Compound	Symmetry	Case	Functional	Wavenumber of the lowest-lying optical phonon at the Brillouin zone centre (negative if imaginary) [cm^-1]
AsMg4P2Rb	#123	under uniaxial strain of +2.4% in the [100] direction	PBEsol	26.15